Task: estimate the HSE06 hybrid DFT result for a Ga-on-N antisite (Ga_{N}) in alpha-GaN (charge +2, spin 1, about C3v symmetry, nucleus: Ga with 4 N at 1.92 to 1.95 Å, 5.01 Å from the atom with the most spin, mean of 6 alike).
Answer: ⁶⁹Ga quadrupolar coupling constant CQ -9.50 MHz, asymmetry of the EFG tensor 0.54, Voronoi spin population of the atom 0.007 electrons, PAW-sphere s spin population of the atom 0.002 electrons, PAW-sphere p spin population of the atom 0.004 electrons and integrated d spin density inside the atomic PAW sphere 0.003 electrons